Calculations on the gas-phase reaction ZrI4 → ZrI3 + I with a collision-limit estimate on ωB97M-V//PBE0-D3(BJ) (remark: not checked against measurements) yield a log10 of the upper limit to the high-pressure-limit rate constant (s⁻¹) at 200 °C of -16.2, a log10 of the upper limit to the high-pressure-limit rate constant (s⁻¹) at 300 °C of -10.3 and a log10 of the upper limit to the high-pressure-limit rate constant (s⁻¹) at 400 °C of -6.1.